Calculated properties

SevenNet-0 (machine-learned potential) gives Ba₂TiSnO₆ [P4/mmm] (uniaxially strained by +1.5% along [100], zero transverse strain) an E_strain of 2.353 meV/atom and a uniaxial tensile stress (negative in compression) of 3.531 GPa.

LDA predicts that CdZn5S6 [P3m1] has a single-crystal elastic constant C33 of 158.1 GPa and a single-crystal elastic constant C44 of 26.40 GPa.